Computed values

## GaInSe$_{3}$ [P6$_{1}$]
Boltzmann equation in r2SCAN results
Wigner coherence term as a fraction of the total lattice thermal conductivity at 300 K (r2SCAN, Boltzmann transport): 9.00 %
κ$_{L}$,max/κ$_{L}$,min (r2SCAN, 300 K): 1.22
smallest principal value of the lattice thermal conductivity tensor at 300 K calculated with the r²SCAN functional: 1.73 W/(m K)
mean fractional phonon linewidth ⟨Γ/ω⟩ at T = 300 K from r²SCAN: 2.0 %
average κ$_{L}$ at 300 K (BTE, r2SCAN): 1.86 W/(m K)